Computed values

C on Si's site with added F near the interface of nitrided SiO2 on the polar faces of 4H-SiC, 3.2 Å into the 4H-SiC from interface 1, the Si face, (0001), of 4H-SiC against nitrided SiO2 | HISS (remark: one site in one model; the passivant doesn't stay bonded at the defect; the same calculation in HSE06 missed its lab check) | transition level above valence band of 4H-SiC (+1/0) 1.13 eV